Simulation summary

With r²SCAN, we obtain for LuOCl in P4/nmm a density of 7.23 g/cm³ and a cohesive energy of 6.14 eV/atom.

With r²SCAN, we obtain for Fe2CuSi in F-43m a density of 7.33 g/cm³, an energy above competing phases of 100 meV/atom, a cohesive energy of 4.54 eV/atom and a states at Fermi level of 0.42 per eV per atom.

With GGA-PBE, we obtain for PdK₂O₂ in Immm a calculated band gap of 1.3 eV.

Calculations on TiCrO₃ in R32 with r²SCAN+rVV10 yield a formation energy of -2.8 eV per atom.

Calculations on Ni₉O₁₀ in P1̄ with r²SCAN+U yield a formation energy of -1.1 eV per atom.

With r²SCAN+rVV10, we obtain for Fe5TiNbO12 in R3 a magnetic moment of 0.3 μB per atom.

Calculations on Fe₂SrSi₂ in I4/mmm (no spin) with r²SCAN yield a shear modulus of 66 GPa and a Young's modulus of 152 GPa.

With r²SCAN, we obtain for Al₃Pd₂NiSc₃ in P6̄2m a shear modulus of 31 GPa and a Young's modulus of 85 GPa.

With r²SCAN, we obtain for CuLu₂PS₂ in C2 a shear modulus of 50.3 GPa.

Calculations on ULuO₄ in P4/mbm (gap: HSE06, wavelength: 589, thickness: 500) with r²SCAN with independent particles and HSE06's gap, at 589 nm yield a refractive index at 589 nm, if that lies below the direct gap of 2.30 and a birefringence at 589 nm, if that lies below the direct gap of 0.166.

Calculations on Cu2ZnSiSe4 in Pmn21 with GGA-PBE yield a formation energy of -0.4 eV per atom.

Calculations on TaAuCl₇ in P1 with r²SCAN+D4 yield a formation energy of -1.2 eV per atom.

With r²SCAN, we obtain for Pd₂ThLu in Amm2 a density of 11.32 g/cm³, an energy above competing phases of -11 meV/atom, a cohesive energy of 5.49 eV/atom and a states at Fermi level of 0.76 per eV per atom.

Calculations on AlPd₂Y₆ in Immm with GGA-PBE yield a calculated band gap of 0.0 eV.

Calculations on Ti₂Eu₂O₇ in C2/m with r²SCAN yield a largest atomic moment of 5.93 μB.

Calculations on MgCu₂O₄ in P2/c with LDA yield a magnetic moment of 0.0 μB per atom.

With r²SCAN+rVV10, we obtain for BiSe₂ in C2/m a volume of 28 Å³ per atom.

Calculations on RhCr in P4/mmm with r²SCAN yield a magnetic moment of 0.0 μB per atom.

Calculations on Nb₂I₇Br in Cc with r²SCAN+D4 yield a volume of 36 Å³ per atom.

With HSE, we obtain for UAlBa₂O₆ in Fm3̄m a largest atomic moment of 0.87 μB, a magnetisation of 0.00 T and a lead of parallel spins over the best other order of 0.0 meV per magnetic atom.

Calculations on FeMg₂SrH₈ in P3̄m1 with r²SCAN yield a formation energy of -0.4 eV per atom.

With r²SCAN, we obtain for Os₂PbO₆ in P1̄ a formation energy of -1.2 eV per atom.

Calculations on RuCrLa₂O₆ in P2₁/c with r²SCAN yield a density of 7.18 g/cm³, an energy above competing phases of 30 meV/atom and a cohesive energy of 6.25 eV/atom.

Calculations on SnFe₂MgS₆ in P3̄m1 with r²SCAN yield a calculated band gap of 0.4 eV.